1. RbCeS2 (R-3m), +2.4% uniaxial strain along [1-100]: GGA-PBEsol softest optical mode frequency at q = 0 (negative if unstable) 69.73 cm-1